formula, space group, case, method, N(E) within ~0.4 eV of E_F [states/eV per atom]
Ba2SnBiO6, Fm-3m, "Pb substituting for Bi, 1 in 4", r2SCAN meta-GGA, 0.088
MgRh2PdB (magnesium rhodium palladium boride), P4/mmm, "B_Pd[0] defect, 30-atom cell", DFT (PBEsol), 0.635